Computed values

strained cells' levels (r²SCAN, without spin-orbit coupling) gives GeSiO3 [R-3] a valence-band deformation potential of 2.7 eV.
strained cells' levels (r²SCAN, without spin-orbit coupling) gives Si3As4 [P-43m] a valence-band deformation potential of 1.3 eV.